| Crystal | Space group | System | Method | Remark | Result |
|---|---|---|---|---|---|
| InGaPSb | R3m, #160 | (11-20) surface plane, 8.6 Å thin film | PBE | - | nearest-neighbor distance averaged over all atoms 2.534 angstrom; film thickness t from the outermost nuclear positions 7.735 angstrom; minimum nearest-neighbour distance 2.398 angstrom |
| In3GaN4 | P3m1, #156 | neutral nitrogen vacancy (VN) (site 4 of 4), supercell size: 32 atoms, reference: pure elements | LDA | doubtful: it includes the strain energy of another functional's geometry | formation energy E_f 1.93 eV |
| Si4Ge3Sn | P3m1, #156 | neutral native germanium interstitial (Ge_i), calculated in a cell of 32 atoms | PBE | - | max. displacement of host atoms 1.799 angstrom |
| LiSi2N3 | Cmc21 | (110) surface, 4.6 Å film | PBE+D3 | - | CBM depth below vacuum 1.93 eV |
| InAl2GaO6 | R3, #146 | - | PBE+D3(BJ) | doubtful | mh* (harmonic average over directions) 1.633 mₑ |
| ScSbSTe2 | R3m | - | PBE+D3(BJ) | - | enthalpy of formation -0.83 eV per atom |
| Ta4Nb2CN5 | Pm, #6 | - | PET-OMat-S (machine-learned potential) | - | Hill-averaged shear modulus GH 169.0 GPa; aggregate Young's modulus Y (VRH) 426.1 GPa |
| FeCo2NiB4 | Amm2 | - | PBEsol | - | density of states within about 0.4 eV of the Fermi energy 0.471 states/eV per atom; spin polarisation near the Fermi level -0.67 %; maximum site-projected spin moment 0.452 Bohr magnetons |